DFT results

LaBiPbSnO6 (space group R3) | PBEsol+D3 | directional harmonic mean hole mass ⟨1/mh*⟩⁻¹ 3.005 m_e
In4GaP5 (space group I-4m2) | r2SCAN+D3(BJ) | directional harmonic mean hole mass ⟨1/mh*⟩⁻¹ 0.191 m_e
CsGeSbBr6 (space group P312) | MGGAC (remark: doubtful) | directional harmonic mean hole mass ⟨1/mh*⟩⁻¹ 4.960 m_e
Ga2SSeTe (space group Cm) | r2SCAN+D3(BJ)-ATM+SOC | directional harmonic mean hole mass ⟨1/mh*⟩⁻¹ 0.703 m_e
K2Sn4SeS7 (space group P1) | r²SCAN (remark: doubtful) | directional harmonic mean hole mass ⟨1/mh*⟩⁻¹ 2.616 m_e
CaMgAgGaSe4 (space group I-4) | SOGGA | directional harmonic mean hole mass ⟨1/mh*⟩⁻¹ 1.934 m_e | G_Hill 7.94 GPa | Hill-averaged Young's modulus 22.61 GPa | maximum phonon frequency at Γ (simulation cell) 287.5 cm-1 | VRH Poisson's ratio 0.423 | polycrystalline longitudinal elastic wave velocity vl 3.720 km s⁻¹
MnS2O6F2 (manganese(II) fluorosulfate) (space group P-3), 2D sheet, 2 ML | r2SCAN+D3(BJ) (remark: doubtful) | directional harmonic mean hole mass ⟨1/mh*⟩⁻¹ 4.044 m_e
SrZnO2 (space group P3121) | LDA | directional harmonic mean hole mass ⟨1/mh*⟩⁻¹ 2.897 m_e
Mo3S2Se3Te (space group Cm), 2D sheet, 2 ML | rVV10 | directional harmonic mean hole mass ⟨1/mh*⟩⁻¹ 1.774 m_e
Cs2CdGeS2O2 (space group C2) | HSE06 | directional harmonic mean hole mass ⟨1/mh*⟩⁻¹ 1.391 m_e
Ba3RaF8 (space group Pm-3m) | r2SCAN+D3(BJ) | directional harmonic mean hole mass ⟨1/mh*⟩⁻¹ 2.993 m_e | maximum phonon frequency at Γ (simulation cell) 320.3 cm-1 | enthalpy of mixing ΔH_mix from the Fm-3m end members RaF2 and BaF2 2.437 meV per atom
Rb2AgBiCl6 (space group I4/m) | r2SCAN+D3(BJ)-ATM | directional harmonic mean hole mass ⟨1/mh*⟩⁻¹ 0.538 m_e
NbSeSI2 (space group P-1), 2D sheet, 1-layer | r2SCAN+D3(BJ) (remark: doubtful) | directional harmonic mean hole mass ⟨1/mh*⟩⁻¹ 1.572 m_e
Rh4P4Se3S (space group R3) | r²SCAN | directional harmonic mean hole mass ⟨1/mh*⟩⁻¹ 0.385 m_e | median photon energy hν for optical transitions 3.414 eV | enthalpy of mixing ΔH_mix from the P213 end members RhPSe and RhPS 10.34 meV per atom
MgCdZnTe3 (space group Cm) | mBEEF | directional harmonic mean hole mass ⟨1/mh*⟩⁻¹ 0.347 m_e
Ag2SnS2Te (space group Cmc2_1) | GAM | directional harmonic mean hole mass ⟨1/mh*⟩⁻¹ 0.280 m_e
Ba6PtS5 (space group C2/m) | r²SCAN (remark: doubtful) | directional harmonic mean hole mass ⟨1/mh*⟩⁻¹ 0.983 m_e
Ca6SnSiNF (space group F-43m) | r²SCAN | directional harmonic mean hole mass ⟨1/mh*⟩⁻¹ 0.104 m_e | median photon energy hν for optical transitions 2.441 eV
Ba2SrTi2O7 (space group Cmmm) | r²SCAN (remark: doubtful) | directional harmonic mean hole mass ⟨1/mh*⟩⁻¹ 1.386 m_e
UB2O6 (uranyl metaborate) (space group C2/c) | r2SCAN+D3(BJ) (remark: doubtful: differences from other cells or methods may come from unequal k-meshes, smearings or other settings) | directional harmonic mean hole mass ⟨1/mh*⟩⁻¹ 4.769 m_e
Sc6AlN7 (space group C2/m) | r²SCAN | directional harmonic mean hole mass ⟨1/mh*⟩⁻¹ 0.376 m_e
Na4MoN2S2 (space group P-1) | PBEsol (remark: doubtful) | directional harmonic mean hole mass ⟨1/mh*⟩⁻¹ 4.130 m_e
Ba2Sr2P2O (space group I4/mmm) | r2SCAN+D4 | directional harmonic mean hole mass ⟨1/mh*⟩⁻¹ 0.353 m_e
Cd3Zn2Te5 (space group I-4m2) | r2SCAN+D3(BJ)-ATM | directional harmonic mean hole mass ⟨1/mh*⟩⁻¹ 0.220 m_e
LuTaN2O (space group Fmmm) | PBEsol | directional harmonic mean hole mass ⟨1/mh*⟩⁻¹ 0.289 m_e | median photon energy hν for optical transitions 4.349 eV
Ba2Sn3O8 (space group C2/m) | r²SCAN | directional harmonic mean hole mass ⟨1/mh*⟩⁻¹ 2.171 m_e
MgZn2P2 (space group P-3m1) | TASK | directional harmonic mean hole mass ⟨1/mh*⟩⁻¹ 0.357 m_e
Mg2GeO4 (magnesium orthogermanate) (space group Pbam) | TASK | directional harmonic mean hole mass ⟨1/mh*⟩⁻¹ 1.774 m_e
Cd4Mg3ZnS2Te6 (space group Cm) | r²SCAN | directional harmonic mean hole mass ⟨1/mh*⟩⁻¹ 0.353 m_e | enthalpy of mixing ΔH_mix from the P3m1 end members Cd2Zn2STe3 and Cd2Mg2STe3 -20.15 meV per atom
Li3PS2O2 (space group Fmm2) | TASK (remark: doubtful) | directional harmonic mean hole mass ⟨1/mh*⟩⁻¹ 1.342 m_e
MoTe2 (molybdenum ditelluride) (space group P-6m2), 2D sheet, 4 ML | r2SCAN+rVV10 (remark: doubtful) | directional harmonic mean hole mass ⟨1/mh*⟩⁻¹ 2.588 m_e
BaAl2Ga2O7 (space group P6_3/m) | r²SCAN | directional harmonic mean hole mass ⟨1/mh*⟩⁻¹ 2.276 m_e | G_Hill 79.78 GPa | Hill-averaged Young's modulus 205.3 GPa | elastic stiffness constant C11 265.0 GPa | elastic stiffness constant C12 127.0 GPa | elastic stiffness constant C13 85.68 GPa